Simulation summary

DFT (r2SCAN) run on Fe7Ni5 (Cmmm) finished: Fermi-level density of states = 0.69 per eV per atom